Computed values

Q: What does r2SCAN+rVV10 give for octafluorocyclobutane adsorbed on fluorinated α-Al2O3(0001), with 15.3 bridging F per nm² (coverage 0.73 per nm², intact) (remark: not checked against measurements)?
A: The electronic adsorption energy ΔE_ads, exothermic negative is -0.33 eV.

Q: What does HSE06-D3//r2SCAN+rVV10 give for AlMe2Cl adsorbed on β-Si3N4(0001) with 6.0 NH2 and 6.0 NH per nm² (coverage 0.67 per nm², intact) (remark: not checked against measurements; counts from the monomer, though the vapour can be largely dimers)?
A: The electronic adsorption energy ΔE_ads, exothermic negative is -1.90 eV.

Task: estimate the HSE06-D3//r2SCAN+rVV10 result for dicobalt hexacarbonyl tert-butylacetylene adsorbed on hydroxylated monoclinic HfO2(-111), with 2.3 terminal OH and 2.3 bridging OH per nm² (coverage 0.76 per nm², intact) (remark: not checked against measurements).
Answer: electronic adsorption energy ΔE_ads, exothermic negative -1.22 eV

Q: What does rev-vdW-DF2//r2SCAN+rVV10 give for InCl3 adsorbed on Si(100)-(2×1), with one H on each dimer atom (coverage 0.85 per nm², intact) (remark: not checked against measurements; counts from the monomer, though the vapour can be largely dimers; at best metastable, as a reacted form is lower in r2SCAN+rVV10)?
A: The electronic adsorption energy ΔE_ads, exothermic negative is -0.65 eV.

Q: What does r2SCAN+rVV10 give for Si₂H₆ on H-terminated Si₀.₅Ge₀.₅(100)-(2×1), with one H per dimer atom (coverage 0.82 per nm², intact) (remark: not checked against measurements; one random arrangement of the alloy)?
A: The electronic adsorption energy ΔE_ads, exothermic negative is -0.36 eV.

Task: estimate the RPBE-D3//r2SCAN+rVV10 result for Si₂Cl₆ on the clean bixbyite Y₂O₃(111) surface (coverage 0.52 per nm², intact) (remark: not checked against measurements; at best metastable, as a reacted form is lower in r2SCAN+rVV10).
Answer: electronic adsorption energy ΔE_ads, exothermic negative -1.81 eV

Q: What does optB88-vdW//rev-vdW-DF2 give for the SiH₃Cl adsorbate on a tetragonal MoSi₂(112) slab with Si termination and a pre-existing Mo adlayer of 19.4 atoms nm⁻² (1.24 nm² cell) (remark: the same calculation in rev-vdW-DF2 missed its lab check on clean surfaces; an adsorbed state may be short-lived; it may split as it lands)?
A: The adsorbate binding energy (negative = attractive) is -0.95 eV.

Q: What does RPBE give for atomic hydrogen adsorbed on the clean (0001) facet of Ru (coverage 0.99 per nm²) (remark: the same calculation in r2SCAN+rVV10 missed its lab check)?
A: The electronic adsorption energy ΔE_ads, exothermic negative is -2.78 eV and the ΔE_ads relative to ½ H₂(g) is -0.49 eV.

Q: What does optB88-vdW//rev-vdW-DF2 give for AlH2(iPr-amd) adsorbed on Al/Co-terminated CoAl(110) (iPr-amd: N,N'-diisopropylacetamidinate) (remark: the same calculation in rev-vdW-DF2 missed its lab check)?
A: The adsorbate binding energy (negative = attractive) is -3.86 eV and the formation energy (reference phases: Al(s), CH₄(g), NH₃(g), H₂(g)) is 2.08 eV.

Q: What does r2SCAN+rVV10//rev-vdW-DF2 give for HCl adsorbed on the Al/Ni termination of NiAl(110) (remark: the same calculation in rev-vdW-DF2 missed its lab check)?
A: The adsorbate binding energy (negative = attractive) is -0.24 eV.

Q: What does HSE06-D3//r2SCAN+rVV10 give for InMe3 adsorbed on bare wurtzite ZnO(10-10) (coverage 0.75 per nm², intact) (remark: not checked against measurements; partly dissociated, with a bond stretched by over 18%; at best metastable, as a reacted form is lower in r2SCAN+rVV10)?
A: The electronic adsorption energy ΔE_ads, exothermic negative is -1.94 eV.

Task: estimate the RPBE//rev-vdW-DF2 result for SiH₃Cl adsorbed on the Si/Ti termination of Ti₅Si₃(0001) (remark: the same calculation in rev-vdW-DF2 missed its lab check; its magnetic state may differ from rev-vdW-DF2's; the program warned about an electronic state).
Answer: adsorbate binding energy (negative = attractive) -1.71 eV and reaction energy to form it from the gases SiH₄, HCl and H₂ -2.39 eV

Task: estimate the optB88-vdW//rev-vdW-DF2 result for TaI3 adsorbed on Al-terminated Al3Ta(110) (remark: the same calculation in rev-vdW-DF2 missed its lab check).
Answer: adsorbate binding energy (negative = attractive) -4.62 eV and ΔEf (vs. Ta(s), HI(g), H₂(g)) -4.47 eV

Task: estimate the vdW-DF2 result for MoO2Cl2 adsorbed on TiN(111), with a full layer of NH in the places of the next N (coverage 1.08 per nm², intact) (remark: not checked against measurements; an idealized termination).
Answer: electronic adsorption energy ΔE_ads, exothermic negative -1.05 eV

Task: estimate the rev-vdW-DF2//r2SCAN+rVV10 result for BuSH adsorbed on amorphous SiO2 with 2.1 OSiMe3 and 2.1 OH per nm² (coverage 0.69 per nm², intact) (remark: not checked against measurements; one small patch, and a learned potential made the glass; the surface is metastable, as it has a lower form).
Answer: electronic adsorption energy ΔE_ads, exothermic negative -0.58 eV

Q: What does rev-vdW-DF2//r2SCAN+rVV10 give for NH₂ on Ge(100)-(2×1) with each dimer atom capped by a single Cl (coverage 0.78 per nm², intact) (remark: not checked against measurements; at best metastable, as a reacted form is lower in r2SCAN+rVV10; a bond of the surface opens)?
A: The electronic adsorption energy ΔE_ads, exothermic negative is -1.73 eV.